r²SCAN predicts that a neutral vacant silver site in Pt<sub>3</sub>AgZn<sub>2</sub> (P4/mmm, #123) (24 atoms per supercell, pure elements as reference) has an E<sub>f</sub> of 1.36 eV.